Computed values

We ran ωB97X-D3(BJ) on the gas-phase ligand exchange WCl6 + AlI3 → WCl5I + AlClI2 and found that its bond length r(W–Cl) (reactant 1, reacting bond) is 2.27 Å, its Mayer bond order in reactant 1 of the W–Cl bond involved in the reaction is 1.17, its Hirshfeld partial charge on the W atom of the first reactant is 0.57 e, its reacting Al-I bond distance in reactant 2 is 2.43 Å, its Al–I Mayer bond order in the second reactant (reacting bond) is 1.29 and its Hirshfeld charge at the Al center of the second reactant is 0.35 e. When gaseous WClBr⁻ (sextet, anion of: bromochlorotungsten) is calculated with ωB97X-D3(BJ) (remark: a ground state's spin is unsure; the ion may have a lower form), the R_W–Cl is 2.416 Å, the R_W–Br is 2.557 Å and the Br–W–Cl interatomic angle is 180 °. We ran ωB97X-D3(BJ) on the gas-phase ligand exchange WO2Cl2 + AlI3 → WO2ClI + AlClI2 and found that its bond length r(W–Cl) (reactant 1, reacting bond) is 2.25 Å, its Mayer bond order in reactant 1 of the W–Cl bond involved in the reaction is 1.09, its Hirshfeld partial charge on the W atom of the first reactant is 0.78 e, its reacting Al-I bond distance in reactant 2 is 2.43 Å, its Al–I Mayer bond order in the second reactant (reacting bond) is 1.29 and its Hirshfeld charge at the Al center of the second reactant is 0.35 e.